Q: What does PBEsol+D3(BJ) give for the (110) face of alpha-lithium oxide (d_slab = 11.3 Å)?
A: The CBM depth below vacuum is 1.4 eV.

Task: estimate the PET-OMat-S (machine-learned potential) result for ZnRuSrP (P4/nmm).
Answer: lowest optical-branch frequency at the BZ center (negative for an imaginary mode) 37.51 cm^-1